Calculated properties

When gaseous GeCl2(NEtMe) (name: dichloro(ethylmethylamido)germanium) is calculated with ωB97M-V//ωB97X-D3(BJ) (remark: not checked against measurements; spin-contaminated), the vertical ionization energy is 8.20 eV.

We ran B2GP-PLYP-D3(BJ)//ωB97X-D3(BJ) on gaseous IrO(OH) (name: hydroxooxoiridium) (remark: not checked against measurements; spin-contaminated) and found that its vertical ionization energy is 9.95 eV.

When gaseous c-C4H2F4 (name: 3,3,4,4-tetrafluorocyclobutene) is calculated with ωB97M-V//ωB97X-D3(BJ), the vertical ionization energy is 11.79 eV and the adiabatic electron affinity is 0.04 eV.

We ran B2GP-PLYP-D3(BJ)//ωB97X-D3(BJ) on gaseous MnO (name: manganese monoxide) and found that its vertical ionization energy is 8.59 eV.

When gaseous InFI2 (name: fluorodiiodoindium) is calculated with PBE0-D3(BJ)//ωB97X-D3(BJ) (remark: not checked against measurements), the vertical ionization energy is 9.73 eV, the adiabatic ionization energy is 9.62 eV and the adiabatic electron affinity is 2.43 eV.

When gaseous Be(OH)2 (name: dihydroxoberyllium) is calculated with PBE0-D3(BJ)//ωB97X-D3(BJ) (remark: not checked against measurements), the vertical ionization energy is 11.53 eV and the adiabatic ionization energy is 11.25 eV.

We ran r2SCAN-D4//ωB97X-D3(BJ) on gaseous ZnCl2(OMe2) (name: dichloro(dimethyl ether)zinc) (remark: not checked against measurements) and found that its vertical ionization energy is 10.06 eV, its adiabatic ionization energy is 9.85 eV, its adiabatic electron affinity (the anion is in loosely held pieces) is 0.73 eV and its anion vertical detachment energy (the anion is in loosely held pieces) is 2.72 eV.

We ran CCSD(T)//ωB97X-D3(BJ) on gaseous SiH2(NMe2) (name: (dimethylamido)dihydridosilicon) (remark: not checked against measurements) and found that its vertical ionization energy is 6.94 eV, its adiabatic ionization energy is 6.23 eV, its vertical electron affinity is 0.38 eV, its adiabatic electron affinity is 1.13 eV and its anion vertical detachment energy is 1.92 eV.

When gaseous Sn(acac) (name: (acetylacetonato)tin) is calculated with PBE0-D3(BJ)//ωB97X-D3(BJ) (remark: not checked against measurements), the vertical ionization energy is 5.79 eV, the adiabatic ionization energy is 5.62 eV and the vertical electron affinity is 0.16 eV.

We ran PBE0-D3(BJ)//ωB97X-D3(BJ) on gaseous NHiPr (name: isopropylaminyl radical) (remark: not checked against measurements) and found that its vertical ionization energy is 9.87 eV, its adiabatic ionization energy (the cation is rearranged) is 4.84 eV, its vertical electron affinity is 0.43 eV and its anion vertical detachment energy is 0.63 eV.

We ran B2GP-PLYP-D3(BJ)//ωB97X-D3(BJ) on gaseous COI2 (name: diiodooxocarbon) and found that its vertical ionization energy is 9.58 eV and its adiabatic ionization energy is 9.47 eV.

We ran ωB97M-V//ωB97X-D3(BJ) on gaseous SeOCl2 (name: dichlorooxoselenium) (remark: not checked against measurements) and found that its vertical ionization energy is 11.01 eV, its adiabatic ionization energy is 10.73 eV, its vertical electron affinity is 0.92 eV and its anion vertical detachment energy is 4.57 eV.